Relaxed structures from a DFT study of N on O's site near the interface of SiO2 on the polar faces of Al0.25Ga0.75N

They can include metastable forms and reference structures, such as a clean host or a free molecule. Learned potentials proposed many of the starting structures, and made any amorphous part.

A periodic cell (Al40Ga118H12N151O145Si66, net moment 1 μB), relaxed in HSE06:
532
Lattice="11.0371 11.4701 0 -11.9201 11.4701 0 0.8757 -0.6175 24.9292" pbc="T T T"
N -2.987 7.178 0.501
N 2.302 8.837 0.454
N -3.425 18.644 0.494
N 1.86 20.302 0.459
N -6.853 11.057 0.605
N 4.626 11.06 0.6
N -2.075 4.155 0.695
N 3.296 5.713 0.729
N 0.162 6.443 0.716
N -6.058 7.928 0.704
N 5.423 7.929 0.698
N -2.517 15.623 0.696
N 2.853 17.18 0.734
N -0.279 17.91 0.72
N -5.68 16.358 0.755
N 5.798 16.359 0.758
N -1.105 1.131 0.941
N 1.036 3.389 0.861
N -0.721 9.561 0.854
N -3.693 10.316 0.86
N 7.786 10.317 0.857
N -10.037 11.877 0.881
N 1.443 11.88 0.878
N -1.548 12.6 0.942
N -4.696 13.37 0.882
N 6.784 13.371 0.88
N 0.593 14.859 0.862
N -1.163 21.029 0.855
N -7.785 14.16 0.964
N 3.693 14.16 0.964
Ga -1.184 7.71 1.241
Ga -7.386 9.295 1.23
Ga 4.095 9.297 1.223
Ga -1.625 19.179 1.24
Ga -0.323 4.696 1.346
Ga -3.45 5.404 1.259
Ga 1.923 7.031 1.273
Ga -4.261 8.509 1.32
Ga 7.221 8.508 1.312
Al -10.424 10.059 1.291
Al 1.055 10.061 1.289
Ga -8.173 12.313 1.323
Ga 3.306 12.314 1.323
Ga -0.766 16.164 1.35
Ga -3.891 16.874 1.256
Ga 1.48 18.498 1.278
Ga -2.465 2.391 1.414
Ga 2.789 3.969 1.434
Al 5.02 6.169 1.383
Al -1.99 10.851 1.445
Al 9.489 10.852 1.443
Ga -5.125 11.551 1.363
Ga 6.354 11.551 1.359
Ga -2.908 13.86 1.416
Ga 2.347 15.438 1.437
Al 4.578 17.638 1.387
Al 0.594 1.65 1.466
Al 0.152 13.12 1.466
Ga -6.011 14.637 1.511
Ga 5.468 14.637 1.51
N -3.443 5.45 3.247
N -1.204 7.72 3.218
N -7.371 9.226 3.229
N 4.108 9.227 3.224
N 1.104 9.982 3.205
N -3.884 16.92 3.245
N -1.645 19.189 3.218
N 0.663 21.451 3.208
N 0.629 1.643 3.328
N -0.308 4.691 3.291
N 5.007 6.218 3.282
N 1.974 7.013 3.259
N -4.319 8.484 3.265
N 7.161 8.483 3.26
N -2.033 10.793 3.317
N 9.446 10.793 3.315
N -5.145 11.558 3.311
N 6.335 11.558 3.308
N -8.191 12.324 3.294
N 3.287 12.324 3.293
N 0.187 13.113 3.328
N -0.75 16.16 3.293
N 4.565 17.688 3.286
N 1.532 18.482 3.263
N 2.809 3.998 3.367
N -2.945 13.875 3.358
N 8.534 13.876 3.356
N -6.01 14.675 3.421
N 5.469 14.675 3.42
N 2.367 15.467 3.369
Ga 1.031 3.437 3.948
Ga -2.086 4.21 3.927
Al 3.263 5.75 3.911
Ga 0.166 6.482 3.876
Ga -2.964 7.221 3.897
Al -6.055 7.987 3.871
Al 5.425 7.988 3.866
Al 2.386 8.758 3.884
Ga -0.694 9.5 3.864
Ga -3.817 10.273 3.92
Ga 7.662 10.273 3.916
Ga -6.904 11.019 3.923
Ga 4.576 11.019 3.92
Ga -9.968 11.797 3.879
Ga 1.511 11.797 3.878
Ga -1.595 12.593 3.931
Ga 9.885 12.593 3.93
Ga 0.589 14.906 3.95
Ga -2.529 15.681 3.929
Al -5.599 16.446 3.923
Al 5.88 16.446 3.925
Al 2.821 17.219 3.914
Ga -0.276 17.951 3.879
Ga -3.406 18.691 3.896
Al 1.944 20.228 3.888
Ga -1.136 20.969 3.864
Ga -4.709 13.343 3.973
Ga 6.771 13.343 3.971
Ga -7.797 14.125 3.95
Ga 3.682 14.125 3.95
N 3.235 5.757 5.812
N 0.187 6.453 5.85
N -2.954 7.247 5.849
N -6.062 8.027 5.781
N 5.418 8.027 5.777
N 2.406 8.739 5.81
N -0.702 9.513 5.811
N -9.98 11.81 5.824
N 1.498 11.811 5.823
N -5.593 16.445 5.818
N 5.886 16.445 5.819
N 2.793 17.227 5.815
N -3.395 18.717 5.848
N 1.964 20.209 5.814
N -1.143 20.982 5.811
N 0.997 3.445 5.878
N -2.036 4.216 5.873
N -3.854 10.309 5.876
N 7.625 10.309 5.872
N -6.879 11.008 5.887
N 4.6 11.009 5.884
N -1.6 12.583 5.865
N 9.88 12.583 5.864
N -4.728 13.31 5.907
N 6.752 13.31 5.905
N -7.805 14.12 5.888
N 3.674 14.12 5.888
N 0.554 14.915 5.879
N -2.478 15.686 5.874
N -0.254 17.923 5.852
Al 1.929 6.983 6.418
Al -7.334 9.254 6.45
Al 4.145 9.255 6.445
Ga 1.057 10.033 6.45
Ga -2.046 10.781 6.445
Ga 9.433 10.781 6.444
Al 1.487 18.453 6.422
Ga 0.618 1.623 6.468
Ga 2.782 3.96 6.453
Al -0.294 4.697 6.45
Ga -3.398 5.465 6.515
Ga 5.013 6.249 6.498
Ga -1.174 7.744 6.456
Ga -4.303 8.508 6.495
Ga 7.177 8.508 6.493
Al -5.153 11.558 6.484
Al 6.327 11.558 6.48
Ga -8.22 12.311 6.478
Ga 3.259 12.312 6.475
Ga 0.176 13.093 6.468
Ga -2.937 13.868 6.455
Ga 8.543 13.868 6.454
Ga -6.022 14.659 6.487
Ga 5.457 14.658 6.486
Ga 2.34 15.43 6.454
Al -0.736 16.167 6.452
Ga -3.84 16.935 6.516
Ga 4.571 17.719 6.5
Ga -1.616 19.214 6.457
Ga 0.616 21.503 6.452
N -0.294 4.668 8.334
N 1.931 6.962 8.321
N -0.736 16.138 8.335
N 1.49 18.432 8.325
N 0.651 1.579 8.411
N 2.812 3.92 8.387
N -1.201 7.772 8.402
N -7.298 9.232 8.363
N 4.181 9.232 8.358
N -10.411 10.094 8.417
N 1.067 10.095 8.414
N -2.039 10.768 8.38
N 9.441 10.768 8.379
N -5.159 11.579 8.379
N 6.322 11.579 8.374
N -8.246 12.356 8.431
N 3.232 12.356 8.429
N 0.209 13.049 8.411
N -2.942 13.856 8.373
N 8.538 13.856 8.372
N -6.054 14.7 8.441
N 5.426 14.699 8.439
N 2.37 15.39 8.388
N -1.642 19.241 8.403
N -3.442 5.445 8.466
N 5.063 6.248 8.491
N -4.344 8.482 8.459
N 7.137 8.483 8.456
N -3.885 16.915 8.468
N 4.621 17.717 8.493
Ga 0.118 6.464 8.931
Ga 2.385 8.762 8.903
Al -7.802 14.148 8.935
Al 3.677 14.148 8.934
Ga -0.323 17.933 8.933
Ga 1.943 20.232 8.909
Ga 1.034 3.392 9.029
Ga -2.061 4.166 9.012
Ga 3.28 5.685 9.023
Ga -3.819 10.283 8.996
Ga 7.66 10.283 8.994
Ga -6.916 11.041 9.02
Ga 4.565 11.042 9.014
Al -9.963 11.84 9.038
Al 1.515 11.841 9.034
Ga -1.61 12.572 8.966
Ga 9.87 12.572 8.965
Ga -4.712 13.381 9.018
Ga 6.768 13.381 9.015
Ga 0.592 14.862 9.03
Ga -2.504 15.636 9.013
Ga 2.838 17.154 9.025
Ga -2.964 7.241 9.099
Al -6.054 8.008 9.147
Al 5.426 8.009 9.143
Ga -0.701 9.538 9.067
Al -5.6 16.424 9.135
Al 5.88 16.422 9.132
Ga -3.406 18.711 9.1
Ga -1.142 21.008 9.069
N 2.362 8.689 10.838
N -7.833 14.195 10.772
N 3.646 14.195 10.771
N 1.919 20.16 10.846
N -2.043 4.107 10.922
N 0.156 6.489 10.854
N -3.783 10.293 10.912
N 7.697 10.293 10.91
N -1.62 12.587 10.867
N 9.86 12.587 10.866
N -2.487 15.577 10.923
N -0.285 17.958 10.857
N 0.994 3.311 10.974
N 3.204 5.725 11.005
N -2.943 7.243 11.039
N -6.947 11.022 11.008
N 4.536 11.025 10.999
N -9.928 11.857 10.989
N 1.549 11.858 10.985
N -4.666 13.386 10.967
N 6.815 13.386 10.963
N 0.551 14.78 10.974
N 2.764 17.194 11.008
N -3.384 18.713 11.04
N -6.134 8.079 11.138
N 5.347 8.082 11.13
N -0.651 9.58 11.065
N -5.609 16.404 11.099
N 5.874 16.402 11.093
N -1.093 21.049 11.067
Al 1.877 6.955 11.156
Al 1.436 18.424 11.162
Al 0.549 1.541 11.543
Ga -0.28 4.674 11.513
Ga 1.177 10.05 11.539
Ga -2.044 10.833 11.531
Ga 9.434 10.833 11.531
Ga -5.126 11.583 11.51
Ga 6.355 11.585 11.507
Ga -8.12 12.468 11.483
Ga 3.359 12.466 11.474
Al 0.106 13.011 11.543
Al -2.897 13.84 11.542
Al 8.583 13.84 11.539
Ga -0.723 16.143 11.515
Ga 2.749 3.894 11.64
Al 3.948 9.337 11.642
Ga -10.304 10.05 11.55
Ga -6.101 14.552 11.574
Ga 5.381 14.551 11.571
Ga 2.308 15.362 11.641
Ga -3.316 5.408 11.655
Ga -1.145 7.738 11.729
Ga -4.259 8.543 11.675
Ga 7.22 8.544 11.674
Al -7.536 9.334 11.653
Ga -3.76 16.878 11.658
Ga -1.587 19.208 11.73
Ga 4.969 6.226 11.793
Ga 4.532 17.687 11.793
O -6.85 13.467 13.033
O 4.641 13.473 13.029
O -8.776 9.72 13.107
O 2.728 9.729 13.085
O 0.239 0.952 13.158
H 2.808 3.79 13.164
O -0.099 5.146 13.248
H -0.937 7.851 13.248
O -0.205 12.42 13.158
O -2.601 13.608 13.232
O 8.878 13.608 13.229
H 2.36 15.253 13.165
H -1.377 19.321 13.249
O -4.983 11.404 13.279
O 6.501 11.405 13.276
O -0.544 16.616 13.251
O -2.784 5.261 13.372
O -3.95 8.924 13.441
O 7.531 8.925 13.44
O -3.23 16.721 13.374
O 4.947 6.109 13.623
O 4.535 17.521 13.62
O -2.394 11.046 13.709
O 9.088 11.046 13.705
Si -1.619 12.555 13.937
Si 9.861 12.556 13.935
Si -3.977 10.416 14.024
Si 7.505 10.417 14.022
Si -1.397 5.237 14.181
Si -1.842 16.705 14.184
Si -6.72 13.744 14.644
Si 4.767 13.748 14.64
O 3.235 7.721 14.709
Si -8.466 9.269 14.687
Si 3.015 9.309 14.675
O 2.835 19.159 14.654
O -5.545 14.884 14.781
O 5.936 14.892 14.784
O -7.084 10.04 14.933
O 4.414 10.048 14.921
Si 4.119 6.382 14.977
Si 3.701 17.819 14.964
O 3.29 14.177 15.145
O -1.316 3.999 15.211
O 2.998 5.228 15.232
O -1.385 6.545 15.173
O -8.189 14.187 15.156
O -1.754 15.471 15.218
O 2.562 16.687 15.235
O -1.836 18.016 15.171
O -0.846 1.457 15.469
O -4.547 10.486 15.547
O 6.941 10.492 15.547
O -1.286 12.927 15.471
O -6.315 12.483 15.556
O 5.18 12.492 15.553
O 1.156 3.233 15.668
O 1.862 9.678 15.745
O 0.716 14.699 15.688
Si 2.685 3.753 15.818
O -9.597 9.54 15.812
Si 2.25 15.21 15.82
O -3.723 5.58 15.9
Si -6.092 10.917 15.856
Si 5.396 10.926 15.852
O -4.174 17.053 15.896
Si -0.407 2.948 15.994
Si -0.85 14.416 16.003
Si -4.805 15.541 16.073
Si 6.684 15.538 16.076
O -6.426 6.56 16.33
O 5.044 6.575 16.335
Si -2.531 6.66 16.287
Si -2.979 18.129 16.289
O -2.837 8.258 16.514
O 8.638 8.255 16.53
O -0.565 9.662 16.637
O -3.787 14.478 16.739
O 7.702 14.473 16.736
O -0.998 21.11 16.651
Si 0.984 9.472 17.111
O -5.998 15.735 17.154
O 5.498 15.73 17.165
Si 0.529 20.85 17.159
Si -2.008 9.384 17.348
O 2.943 3.802 17.389
Si 9.475 9.381 17.356
O -6.546 10.561 17.356
O 4.926 10.583 17.351
O 2.537 15.255 17.387
O -0.849 3.047 17.561
O -2.864 10.733 17.634
O 8.617 10.731 17.638
O -1.302 14.509 17.568
Si 5.581 5.762 17.664
O -2.01 6.179 17.743
Si 5.152 17.228 17.667
O -2.463 17.635 17.742
N 1.184 7.957 17.918
O 0.64 19.395 17.913
Si -2.4 2.959 18.069
Si -2.855 14.426 18.073
O -10.039 10.524 18.228
O 1.467 10.617 18.178
O -4.556 6.274 18.494
O 6.912 6.269 18.494
O 4.376 5.635 18.721
Si 2.693 16.074 18.746
O 3.945 17.106 18.724
Si 3.142 4.582 18.764
O -1.608 8.889 18.839
Si -3.046 5.773 18.923
Si -6.519 10.975 18.916
Si 4.953 11.007 18.909
O -3.051 13.049 18.871
O 8.446 13.053 18.869
Si -3.498 17.237 18.922
O -2.037 20.375 18.853
Si -3.433 11.495 18.97
Si 8.045 11.503 18.966
O 1.386 16.999 18.977
O -2.886 4.161 19.057
O 1.83 5.462 19.095
O -7.407 12.317 19.128
O 4.062 12.35 19.124
O -3.34 15.625 19.064
O -4.998 11.358 19.207
O 6.476 11.39 19.194
Si 1.396 7 19.339
Si 0.938 18.522 19.275
Si 1.266 11.1 19.727
O 3.464 3.39 19.786
O -7.01 9.687 19.789
O 4.468 9.715 19.784
Si -10.217 11.083 19.753
O 2.966 14.895 19.802
O 2.121 1.16 19.953
O 2.639 7.774 20.025
O 1.679 12.641 19.983
O 2.16 19.264 20.022
O -0.263 10.846 20.135
Si -8.308 13.288 20.075
Si 3.161 13.32 20.079
Si -1.5 9.821 20.168
Si 9.969 9.834 20.186
O 11.214 10.85 20.186
O -2.57 6.485 20.287
O 0.105 6.833 20.324
O -2.781 10.781 20.271
O 8.685 10.79 20.273
O -3.019 17.957 20.281
O -0.35 18.348 20.265
Si -8.2 9.083 20.717
Si 3.287 9.09 20.708
O 2.152 10.234 20.76
O -9.309 10.254 20.796
Si -1.295 7.107 21.07
Si -1.739 18.586 21.05
O -1.412 8.705 21.313
O -1.874 20.178 21.322
O -7.579 13.334 21.51
O 3.918 13.366 21.501
O -6.121 11.207 22.111
O 5.353 11.218 22.107
O -7.837 8.644 22.243
O 3.643 8.661 22.239
O -1.394 6.456 22.578
Si -6.669 12.62 22.608
Si 4.81 12.633 22.604
O -1.83 17.927 22.559
O 5.361 4.201 23.236
O -5.333 8.632 23.185
O 6.149 8.636 23.18
O 4.919 15.669 23.241
O 0.001 4.288 23.3
O 1.57 7.312 23.258
O -0.443 15.757 23.299
O 1.123 18.777 23.265
O -1.259 1.921 23.393
O -2.695 4.097 23.399
O 2.765 4.703 23.356
O -4.081 6.255 23.418
O 7.401 6.257 23.409
O -5.484 13.411 23.384
O -1.706 13.39 23.393
O 5.999 13.413 23.385
O -3.137 15.569 23.399
O 2.322 16.168 23.361
O 1.558 0.869 23.523
Ga -5.452 10.369 23.548
Ga 6.027 10.374 23.54
O 1.111 12.344 23.524
O 4.681 6.614 23.557
O -2.747 8.332 23.578
O 8.736 8.329 23.58
Si 2.711 8.38 23.557
O -1.138 10.345 23.645
O 10.343 10.345 23.645
O -3.71 10.906 23.598
O 7.77 10.904 23.591
O 4.236 18.081 23.564
Si 2.269 19.842 23.562
Ga 1.203 5.571 23.69
Si -2.528 6.748 23.695
O -9.453 9.858 23.686
O 2.025 9.866 23.679
O 3.688 12.133 23.741
Ga -4.899 15.185 23.733
Ga 6.581 15.187 23.737
Ga 0.761 17.037 23.695
Si -2.963 18.214 23.682
Si -1.264 3.463 23.808
O -7.782 12.118 23.754
Si -1.707 14.932 23.808
Ga -0.189 0.589 23.89
Si 4.213 5.078 23.857
Si -5.329 7.232 23.86
Si 6.154 7.235 23.853
Ga -0.635 12.06 23.891
Si 3.77 16.545 23.863
Si -2.609 9.853 24.021
Si 8.871 9.852 24.018
Si 2.285 11.415 24.05
Si -9.192 11.408 24.053
H 1.94 2.752 24.766
H 0.1 9.043 24.765
H -3.857 12.722 24.788
H 7.621 12.724 24.786
H 1.498 14.223 24.768
H -0.34 20.511 24.765
H -6.813 13.577 24.881
H 4.663 13.579 24.881
